Calculated properties

| Formula | Space group | Case | Theory | Energy of a vacancy of Pb with the RPA's correction [eV] |
|---|---|---|---|---|
| face-centered cubic lead | - | neutral vacancy | r²SCAN+rVV10 with the RPA's correction | 0.78 |
| tetragonal PbTiO3 | P4mm | neutral Pb vacancy | r²SCAN with the RPA's correction | 4.68 |